m-HfO₂, Co_Hf center, q = -2, spin state 2S = 3 by DFT-PBEsol → d(Co–O) for the 4th nearest O atom 2.20 angstrom, spring constant along the line from cobalt to the 4th closest oxygen atom 0.1 eV/Å², d(Co–O) for the 5th nearest O atom 2.24 angstrom, spring constant along the line from cobalt to the 5th closest oxygen atom 0.0 eV/Å², d(Co–O) for the 6th nearest O atom 2.25 angstrom, spring constant along the line from cobalt to the 6th closest oxygen atom -0.5 eV/Å²